Simulation summary

Task: estimate the DFT-LDA result for neutral antisite S on the Se sublattice (S_Se) in Y8PtSe3S4 (R-3m) (32-atom cell, from the pure elements) (remark: doubtful: it includes the strain energy of another functional's geometry).
Answer: formation energy -0.57 eV

Task: estimate the r2SCAN meta-GGA result for a neutral Ag-on-Ti antisite in Ag3InTiSe4 (P-43m) (36-atom cell, from the pure elements).
Answer: formation energy 4.56 eV

Task: estimate the LAK result for a neutral O vacancy (V_O) (next to 1 Al, 2 Ga and 1 Mg) in MgZnGa2Al2O8 (Imm2) (28-atom cell, from the pure elements) (remark: doubtful: it includes the strain energy of another functional's geometry).
Answer: formation energy 6.25 eV

Task: estimate the GGA-PBEsol result for neutral N in an interstitial position (N_i) in YNb3Fe8 (P3m1) (36-atom cell, from the pure elements).
Answer: formation energy -1.51 eV

Q: What does GGA-PBEsol give for a neutral S vacancy (V_S) in Al2SSe2 (I41md) (30-atom cell, from the pure elements)?
A: The formation energy is 3.19 eV.

Q: What does HSE06 hybrid DFT give for a neutral Cu-on-Ni antisite in ScNi4Cu (F-43m) (24-atom cell, from the pure elements) (remark: doubtful: it includes the strain energy of another functional's geometry)?
A: The formation energy is 0.07 eV.

Q: What does AM05 give for neutral interstitial Sr (Sr_i) in Sr2CaPt8Pd (C2/m) (36-atom cell, from the pure elements) (remark: doubtful: it includes the strain energy of another functional's geometry)?
A: The formation energy is 1.07 eV.

Task: estimate the GGA-PBEsol result for neutral antisite Fe on the Al sublattice (Fe_Al) (site 2 of 2) in TiMnFe2Ir2Al2 (P-4m2) (32-atom cell, from the pure elements).
Answer: formation energy 1.90 eV

Task: estimate the r2SCAN meta-GGA result for neutral antisite Ru on the La sublattice (Ru_La) (17-fold site) in La3Ru2Zn9 (C2/m) (28-atom cell, from the pure elements).
Answer: formation energy 2.78 eV

Task: estimate the HSE06 hybrid DFT result for neutral H in an interstitial position (H_i) in Fr2AgSbCl6 (Fm-3m) (30-atom cell, from the pure elements).
Answer: formation energy 2.49 eV

Q: What does GGA-PBEsol give for neutral antisite Sc on the Br sublattice (Sc_Br) in a sheet of scandium oxide bromide (24-atom cell, from the pure elements)?
A: The formation energy is 5.97 eV.

Task: estimate the MS-PBEl result for a neutral As-on-Sb antisite in Al5P2AsSb2 (Imm2) (70-atom cell, from the pure elements) (remark: doubtful: it includes the strain energy of another functional's geometry).
Answer: formation energy -0.94 eV